DFT results

formula & symmetry & system & theory & remark & surface energy [J/m²] & expt. \\
\hline
face-centered cubic iridium (001) surface & - & 9.6 Å film & DFT-PBEsol & - & 3.25 & - \\
PtZnSn2 & P-3m1 & (10-10) surface, 15.2 Å film & PET-OMAD-S (machine-learned potential) & - & 0.83 & - \\
HZO (001) surface & P2_1/c, no. 14 & 8.0 Å film & DFT-PBE & doubtful: it includes the strain energy of another functional's geometry & 1.37 & - \\
TiCuAl4 (100) surface & P4/nmm, no. 129 & 4.0 Å film & PET-OMat-S (machine-learned potential) & - & 1.01 & - \\
In5P2As3 (11-20) surface & R3m, no. 160 & 8.5 Å film & PET-MAD-S 1.6 (machine-learned potential) & - & 0.61 & - \\
HfTiSi2 (010) surface & Pmc2_1, no. 26 & 10.3 Å film & PET-OMat-S (machine-learned potential) & - & 2.24 & - \\
rhombohedral bismuth (0001) surface & R-3m, no. 166 & 7.8 Å film & DFT-PBE & doubtful: it includes the strain energy of another functional's geometry & 0.16 & Bi (phase not stated): mean surface energy = 0.5 J/m² (513 K) \\
Na6ZnGe2 (010) surface & C2/m, no. 12 & 10.4 Å film & DFT (r2SCAN) & - & 0.48 & - \\
rock-salt hafnium carbide (001) surface & Fm-3m, no. 225 & 7.0 Å film & DFT (LDA) & doubtful: it includes the strain energy of another functional's geometry & 2.16 & HfC (phase not stated): mean surface energy = 1.825 J/m² (1773 K, multiphase equilibrium) \\
rock-salt SnSe & Fm-3m & (001) surface, 11.9 Å film & DFT-PBE & doubtful: it includes the strain energy of another functional's geometry & 0.10 & - \\
GdLaO3 (11-20) surface & P3m1, no. 156 & 7.6 Å film & PET-OMat-S+D3(BJ) (machine-learned potential) & - & 1.34 & - \\
monoclinic cobalt monogermanide (100) surface & C2/m, no. 12 & 5.8 Å film & SevenNet-l3i5 (machine-learned potential) & - & 1.58 & - \\
MgZn3O4 (010) surface & Cm, no. 8 & 6.5 Å film & RPBE & doubtful: it includes the strain energy of another functional's geometry & 1.12 & - \\
cesium hexafluoronickelate(IV) & Fm-3m, no. 225 & (110) slab, 6.2 Å film & PET-OMAD-S (machine-learned potential) & - & 0.14 & - \\
HfWVC3 (11-20) surface & P3m1, no. 156 & 6.3 Å film & DFT-PBE & - & 2.77 & - \\
iron palladium (11-20) surface & P-6m2, no. 187 & 4.1 Å film & DFT-PBE & - & 1.63 & - \\